DFT results

We ran LAK on an isolated sheet of S2Se2SnZr (remark: doubtful) and found that its ionization potential (IP) is 6.35 eV.

When C6Si5Sn (R3, #146) (-0.8% biaxial strain parallel to (0001)) is calculated with PBE+D3(BJ), the calculated Eg^dir is 2.713 eV.

We ran DFT-r2SCAN on an isolated sheet of indium monoiodide (+1.6% in-plane biaxial strain) and found that its ionization potential (IP) is 4.96 eV.

When Hf2O9Sr3Ta (P4/mmm, #123) is calculated with MACE-MPA-0 (machine-learned potential), the bulk modulus B0 is 167 GPa.

When CdCu2O4Sn (P-3m1, #164) (+1.2% biaxial strain parallel to (0001)) is calculated with DFT-PBEsol, the ε⊥ (normal to the (0001) plane) is -0.904 %.

When Ni5Te8 (C2/m, #12) (lattice parameters set to Ni5Se8 values) is calculated with DFT-PBE, the mean NN distance is 2.463 Å and the Te-site bond distance averaged over the first neighbor shell is 2.490 Å.

We ran DFT-PBEsol on As2BaGa2 (P21/c, #14) (external pressure of 1.5 GPa) and found that its calculated Eg^dir is 1.244 eV.

When LiCuBr2 (P-4m2) is calculated with PBE+D4, the V/N is 22.2 A^3/atom.